DFT results

| Compound | Symmetry | Theory | Conduction-band DOS effective mass from HSE06 [m_0] |
|---|---|---|---|
| Ruddlesden–Popper Ba3Zr2O7 | - | HSE06 with spin-orbit coupling where it matters, at 300 K | 1.05 |
| B1 strontium oxide | - | HSE06 with spin-orbit coupling where it matters, at 300 K | 1.19 |
| Cd2BeO3 | Cmc21 | HSE06 with spin-orbit coupling where it matters, at 300 K | 0.29 |
| Ba3In2WO9 | P-3m1 | HSE06 with spin-orbit coupling where it matters, at 300 K | 7.87 |